Calculated properties

MgHfNi$_4$ in F$\bar{4}$3m by HSE06 hybrid DFT => DOS near E$_F$ (about ±0.2 eV) 0.415 states/eV per atom
Ti$_{10}$B$_5$CSi$_4$ in Pm, +1% strain along the [100] axis, no transverse cell relaxation by r2SCAN meta-GGA => DOS near E$_F$ (about ±0.4 eV) 0.438 states/eV per atom, strain energy 0.905 meV per atom, uniaxial normal stress (compression negative) 2.387 GPa
ordered PbSe$_{0.75}$Te$_{0.25}$, freestanding sheet by DFT (PBEsol) => average nearest-neighbor distance 2.838 Å, geometric thickness (center to center of the outermost atoms) 3.127 Å, lattice parameter a 4.381 Å, b-axis length 8.753 Å, average first-shell bond length around the Pb site 3.016 Å
C$_{26}$H$_{18}$Se$_2$ in P$\bar{1}$, at 2 GPa by r2SCAN meta-GGA (remark: doubtful) => hole eff. mass (directional harmonic avg.) 2.905 m0
TiNb$_2$Ru$_4$Al in R$\bar{3}$m, -1% (0001) biaxial strain by r2SCAN meta-GGA => out-of-plane strain normal to (0001) 0.908 %
zirconium(IV) silicate in Pmmm by DFT (PBEsol) => density ρ 4.812 g/cm3, average nearest-neighbor distance 1.897 Å, lattice parameter a 2.974 Å, b-axis length 6.459 Å, unit cell dimension c 6.587 Å, average distance from the Zr site to its 6 nearest neighbors 2.033 Å; vs expt.: ZrSiO4 (phase not stated): density 4.56 g/cm³ (theoretical density)
Y$_4$CdAuZn$_2$ in Pmm2 by r2SCAN meta-GGA => ΔH$_f$ -0.54 eV atom⁻¹
Hf$_2$Co$_3$Fe in R$\bar{3}$m by DFT (PBEsol) => ΔH$_f$ -0.41 eV atom⁻¹
NbNi$_2$Pt$_3$Al$_2$ in P3m1 by DFT (PBEsol) => DOS near E$_F$ (about ±0.2 eV) 0.525 states/eV per atom
Fe$_6$In$_2$SnPb$_3$ in Imm2 by r2SCAN meta-GGA (remark: not the ground state) => mean atomic volume 19.5 Å³/atom
MoSn2O6 in P42/mnm by LAK (remark: doubtful: it includes the strain energy of another functional's geometry) => ΔH$_f$ -2.07 eV atom⁻¹
Ti$_4$MoGeSi$_2$ in Imm2 by DFT (PBEsol) => DOS near E$_F$ (about ±0.4 eV) 0.682 states/eV per atom
ordered Cd$_{0.2}$Hg$_{0.6}$Mg$_{0.2}$Te in R3m by DFT-LDA => ΔH$_f$ -0.30 eV atom⁻¹
NbWMoSe$_6$ in Cm, at 3 GPa by HSE06+D3(BJ) => DOS near E$_F$ (about ±0.2 eV) 0.299 states/eV per atom
TiZr$_2$C$_2$ in Immm, +1% (001) biaxial strain by PBEsol+DMFT => maximum dynamically screened moment of a d shell in the paramagnetic state 0.115 Bohr magnetons, largest unscreened (instantaneous) d-shell local moment 1.534 Bohr magnetons, quasiparticle mass renormalization 1.076
NaTl2TaSe4 in I-42m by rVV10 => CBM effective mass 0.78 m0
KFeSe3 in R-3m by DFT (PBEsol) => density ρ 4.597 g/cm3, average nearest-neighbor distance 2.531 Å, lattice parameter a 6.332 Å, unit cell dimension c 20.71 Å, average distance from the Se site to its 2 nearest neighbors 2.343 Å
YScAu2Cd2 in P4/mmm by AM05 => DOS near E$_F$ (about ±0.2 eV) 0.482 states/eV per atom
ZrNi$_2$SiGe in I4mm by r2SCAN meta-GGA => ΔH$_f$ -0.72 eV atom⁻¹
Fe13Ge3 in Pm-3m, -0.75% uniaxial strain along [110] by HSEsol => computed energy band gap 0.00 eV
ZrTa$_2$SiC$_4$ in P3m1 by HSE06 hybrid DFT => mean atomic volume 13.6 Å³/atom
Ti$_3$TaMn$_4$ in Fmmm by DFT (PBEsol) => mean atomic volume 13.0 Å³/atom
ordered Sn$_{0.2}$Si$_{0.8}$ in I$\bar{4}$m2 by GFN1-xTB (tight binding) => mean atomic volume 23.7 Å³/atom
SnMo$_3$S$_2$Se$_6$ in P3m1 by r²SCAN+rVV10 => reflectance R at λ = 589 nm 40.39 %, 589 nm refractive index 4.256, Im(ñ) at 589 nm 0.965, 193 nm refractive index 1.588, Im(ñ) at 193 nm 2.290